First-principles data

a-InGaZnO4 model prepared by cooling at 270 K/ps, Ga atom (neighbours O at 1.81, 1.82, 1.84 and 1.93 Å; nearest metal Ga at 2.90 Å; 2.45 Å from the defect) at interstitial H (charge +1; as a hydroxyl; nearest metals Ga at 2.5 Å, Zn at 2.5 Å, Ga at 2.7 Å, Ga at 3.4 Å and In at 3.4 Å)
functional: HSE06 ΔSCF on r2SCAN geometries
remark: not checked against measurements; a learned potential made the glass; without the cell's charged background, about 0.2 eV higher per unit of positive charge
core-level Ga 2p binding-energy shift (relative to its element's mean in the defect-free film): 0.56 eV

amorphous 1:2:1 indium-gallium-zinc oxide, Ga atom (with a share of the trapped electrons; neighbours O at 1.84, 1.90 and 1.92 Å; nearest metal In at 2.67 Å; 1.55 Å from the defect) at an O vacancy holding one H (charge -1; as H on metal; the missing O was bonded to 2 In and 1 Ga; nearest metals Ga at 1.6 Å, In at 1.9 Å, In at 2.3 Å, In at 3.2 Å and Zn at 3.3 Å)
functional: HSE06 ΔSCF on r2SCAN geometries
remark: not checked against measurements; a learned potential made the glass; metals trap two of the electrons, and in HSE06 such forms are almost never as stable as charge +1; without the cell's charged background, about 0.2 eV higher per unit of positive charge
core-level Ga 2p binding-energy shift (relative to its element's mean in the defect-free film): -0.35 eV

amorphous Ga-Zn oxide (Ga:Zn = 5:1), Ga atom (with a share of the trapped electrons; neighbours O at 1.86, 1.95 and 1.96 Å; H at 1.90 Å; nearest metal Ga at 2.48 Å; 1.52 Å from the defect) at an O vacancy holding one H (charge -1; as H on metal; the missing O was bonded to 3 Ga; nearest metals Ga at 1.5 Å, Ga at 1.7 Å, Ga at 2.1 Å, Ga at 3.2 Å and Ga at 3.4 Å)
functional: r2SCAN ΔSCF
remark: not checked against measurements; a learned potential made the glass; metals trap two of the electrons, and in HSE06 such forms are almost never as stable as charge +1; without the cell's charged background, about 0.2 eV higher per unit of positive charge
core-level Ga 2p binding-energy shift (relative to its element's mean in the defect-free film): -0.73 eV

amorphous oxide of In and Ga in the atomic ratio 1:1, Ga atom (neighbours O at 1.79, 1.84 and 1.85 Å; H at 1.60 Å; nearest metal Ga at 2.98 Å; 1.6 Å from the defect) at an O vacancy holding one H (charge +1; as H on metal; the missing O was bonded to 2 In and 1 Ga; nearest metals Ga at 1.7 Å, In at 2.1 Å, In at 2.8 Å, Ga at 3.1 Å and Ga at 3.2 Å)
functional: r2SCAN ΔSCF
remark: not checked against measurements; a learned potential made the glass; without the cell's charged background, about 0.2 eV higher per unit of positive charge
core-level Ga 2p binding-energy shift (relative to its element's mean in the defect-free film): 0.30 eV

amorphous 1:3:2 indium-gallium-zinc oxide, Ga atom (neighbours O at 1.87, 1.88 and 1.92 Å; H at 1.59 Å; nearest metal Zn at 2.85 Å; 1.59 Å from the defect) at an O vacancy holding two H (charge +2; as one H on metal and a hydroxyl; the missing O was bonded to 1 Ga and 3 Zn; nearest metals Ga at 1.7 Å, Zn at 2.1 Å, Zn at 2.2 Å, Zn at 2.7 Å and Ga at 3.0 Å)
functional: HSE06 ΔSCF on r2SCAN geometries
remark: not checked against measurements; a learned potential made the glass; includes a lasting rearrangement of the glass; without the cell's charged background, about 0.2 eV higher per unit of positive charge
core-level Ga 2p binding-energy shift (relative to its element's mean in the defect-free film): 0.50 eV

Ga2O3 with an amorphous structure, Ga atom (with a share of the trapped electrons; neighbours O at 1.86, 1.89 and 1.94 Å; nearest metal Ga at 2.41 Å; 3.6 Å from the defect) at an O vacancy holding one H (charge -1; as H on metal; the missing O was bonded to 4 Ga; nearest metals Ga at 1.9 Å, Ga at 2.1 Å, Ga at 2.2 Å, Ga at 2.3 Å and Ga at 3.2 Å)
functional: r2SCAN ΔSCF
remark: not checked against measurements; a learned potential made the glass; metals trap two of the electrons, and in HSE06 such forms are almost never as stable as charge +1; without the cell's charged background, about 0.2 eV higher per unit of positive charge
core-level Ga 2p binding-energy shift (relative to its element's mean in the defect-free film): -0.40 eV

amorphous 1:1:2 indium-gallium-zinc oxide, Ga atom (with a share of the trapped electrons; neighbours O at 1.85, 1.85 and 1.87 Å; nearest metal In at 2.56 Å; 2.82 Å from the defect) at interstitial H (charge -1; as a hydroxyl; nearest metals Ga at 2.5 Å, In at 2.7 Å, Ga at 2.8 Å, In at 3.0 Å and Zn at 3.1 Å)
functional: r2SCAN ΔSCF
remark: not checked against measurements; a learned potential made the glass; the structure isn't a minimum in HSE06; metals trap two of the electrons, and in HSE06 such forms are almost never as stable as charge +1; includes a lasting rearrangement of the glass; without the cell's charged background, about 0.2 eV higher per unit of positive charge
core-level Ga 2p binding-energy shift (relative to its element's mean in the defect-free film): -0.50 eV

GaN, complex of a nitrogen-site vacancy and gallium-site zinc, charge +2, atom: Ga with 3 N at 1.87 Å, 2.3 Å from the defect
functional: HSE06 ΔSCF on r2SCAN geometries
remark: such values missed their lab check, which had only other elements
core-level Ga 2p binding-energy shift (relative to the perfect crystal): 1.76 eV

amorphous Ga-Zn oxide (Ga:Zn = 2:1), Ga atom (with a share of the trapped electrons; neighbours O at 1.88, 1.90 and 1.99 Å; nearest metal Ga at 2.40 Å; 3.27 Å from the defect) at an O vacancy holding one H (charge -1; as H on metal; the missing O was bonded to 3 Ga; nearest metals Ga at 1.9 Å, Ga at 1.9 Å, Ga at 2.3 Å, Zn at 3.2 Å and Ga at 3.3 Å)
functional: LAK ΔSCF on r2SCAN geometries
remark: not checked against measurements; a learned potential made the glass; metals trap two of the electrons, and in HSE06 such forms are almost never as stable as charge +1; without the cell's charged background, about 0.2 eV higher per unit of positive charge
core-level Ga 2p binding-energy shift (relative to its element's mean in the defect-free film): -0.61 eV

amorphous Al2O3 on the (-201) surface of β-Ga2O3, Ga atom (bonded to 4 O at 1.77 to 2.08 Å; 5.0 Å from the defect's centre; 0.2 Å into the β-Ga2O3 from the interface) at an O vacancy with added H (charge +3; 4.6 Å into the β-Ga2O3 from the interface) in a stack
functional: PBEsol ΔSCF on HSE06 geometries
remark: atoms' shifts narrowly missed their lab check; one small model of the interface; the glass has partly ordered; includes a wider rearrangement of the stack; atoms move off their sites; the passivant doesn't stay bonded at the defect
core-level Ga 2p binding-energy shift (relative to the same atom without the defect): 1.12 eV
initial-state part of the Ga 2p shift (relative to the same atom without the defect): 1.19 eV
final-state (screening) part of the Ga 2p shift (relative to the same atom without the defect): -0.07 eV

Al0.25Ga0.75N grown pseudomorphically on GaN(0001), Ga atom (bonded to 3 N at 1.88 Å; 2.0 Å from the defect's centre; 3.5 Å into the GaN from the interface at the N face (000-1) of GaN) at interstitial H (charge +1; 5.4 Å into the GaN from the interface at the N face (000-1) of GaN) in a stack
functional: HSE06 ΔSCF
remark: atoms' shifts narrowly missed their lab check; one small model of the interface; the alloy is an ordered stand-in
core-level Ga 2p binding-energy shift (relative to the mean line inside the GaN without the defect): 1.13 eV

amorphous In-Ga-Zn oxide (In:Ga:Zn = 2:3:1), Ga atom (neighbours O at 1.83, 1.86 and 1.89 Å; H at 1.62 Å; nearest metal Ga at 2.81 Å; 1.62 Å from the defect) at an O vacancy holding one H (charge -1; as H on metal; the missing O was bonded to 2 In, 1 Ga and 1 Zn; nearest metals In at 1.5 Å, In at 1.8 Å, In at 2.6 Å, In at 2.8 Å and Ga at 3.4 Å)
functional: r2SCAN ΔSCF
remark: not checked against measurements; a learned potential made the glass; metals trap two of the electrons, and in HSE06 such forms are almost never as stable as charge +1; without the cell's charged background, about 0.2 eV higher per unit of positive charge
core-level Ga 2p binding-energy shift (relative to its element's mean in the defect-free film): -0.20 eV

amorphous oxide of In and Ga in the atomic ratio 1:2, Ga atom (neighbours O at 1.89, 1.91, 2.04, 2.05 and 2.09 Å; nearest metal Ga at 3.02 Å; 3.66 Å from the defect) at interstitial H (charge +1; as a hydroxyl; nearest metals Ga at 2.4 Å, In at 2.5 Å, Ga at 2.6 Å, In at 2.7 Å and Ga at 2.8 Å)
functional: LAK ΔSCF on r2SCAN geometries
remark: not checked against measurements; a learned potential made the glass; without the cell's charged background, about 0.2 eV higher per unit of positive charge
core-level Ga 2p binding-energy shift (relative to its element's mean in the defect-free film): 0.13 eV

amorphous 1:4:1 indium-gallium-zinc oxide, Ga atom (with a share of the trapped electrons; neighbours O at 1.90, 1.90 and 1.91 Å; nearest metal Ga at 2.46 Å; 1.57 Å from the defect) at an O vacancy (charge 0; the missing O was bonded to 1 In and 2 Ga; nearest metals Ga at 1.3 Å, Ga at 1.6 Å, In at 2.2 Å, In at 3.4 Å and Ga at 3.4 Å)
functional: r2SCAN ΔSCF
remark: not checked against measurements; a learned potential made the glass
core-level Ga 2p binding-energy shift (relative to its element's mean in the defect-free film): -0.24 eV

amorphous oxide of In and Ga in the atomic ratio 1:5, Ga atom (neighbours O at 1.93, 1.97, 1.98 and 2.00 Å; H at 1.62 Å; nearest metal Ga at 2.99 Å; 1.62 Å from the defect) at an O vacancy holding one H (charge -1; as H on metal; the missing O was bonded to 3 Ga; nearest metals Ga at 1.6 Å, In at 1.8 Å, Ga at 2.1 Å, Ga at 3.1 Å and Ga at 3.4 Å)
functional: r2SCAN ΔSCF
remark: not checked against measurements; a learned potential made the glass; metals trap two of the electrons, and in HSE06 such forms are almost never as stable as charge +1; without the cell's charged background, about 0.2 eV higher per unit of positive charge
core-level Ga 2p binding-energy shift (relative to its element's mean in the defect-free film): 0.11 eV

AsGa, gallium-site phosphorus, charge 0, atom: Ga with 4 As at 2.42 to 2.48 Å, 3.9 Å from the defect
functional: r2SCAN ΔSCF
remark: such values missed their lab check, which had only other elements; metastable, as the same atoms form a lower defect; one k-point can split like atoms by about 0.3 eV
core-level Ga 2p binding-energy shift (relative to the perfect crystal): -0.24 eV
initial-state part of the Ga 2p shift (relative to the perfect crystal): -0.24 eV
final-state (screening) part of the Ga 2p shift (relative to the perfect crystal): 0.00 eV

CuAu-I ordered In0.5Ga0.5As in P-4m2, arsenic interstitial, In and Ga in alternate (001) planes (the real alloy is mostly random), charge +1, atom: Ga with 3 As at 2.33 to 2.39 Å, part of the defect
functional: r2SCAN ΔSCF
remark: such values missed their lab check, which had only other elements; one k-point can split like atoms by about 0.3 eV
core-level Ga 2p binding-energy shift (relative to the perfect crystal): 0.42 eV
initial-state part of the Ga 2p shift (relative to the perfect crystal): 0.51 eV
final-state (screening) part of the Ga 2p shift (relative to the perfect crystal): -0.09 eV

GaP, phosphorus-site nitrogen, charge 0, atom: Ga with 1 N at 2.05 Å and 3 P at 2.40 Å, 2.1 Å from the defect
functional: r2SCAN ΔSCF
remark: such values missed their lab check, which had only other elements
core-level Ga 2p binding-energy shift (relative to the perfect crystal): 0.25 eV
initial-state part of the Ga 2p shift (relative to the perfect crystal): 0.10 eV
final-state (screening) part of the Ga 2p shift (relative to the perfect crystal): 0.15 eV